C18H13Cl2N3OS [P-1] by r2SCAN+rVV10 -> carbon 2p occupation number per atom 2.7, carbon 2p band centre (filled states only, valence band top at zero) -5.32 eV, hydrogen 1s occupation number per atom 0.7, hydrogen 1s band centre (filled states only, valence band top at zero) -6.03 eV, oxygen 2p occupation number per atom 4.2, oxygen 2p band centre (filled states only, valence band top at zero) -5.47 eV